DFT results

With PET-OMAD-S (machine-learned potential), we obtain for a neutral nitrogen self-interstitial in Zr3ScY2N6 (C2/m, monoclinic) (vs. pure elements, 36 atoms/cell) a formation energy E_f of 2.55 eV.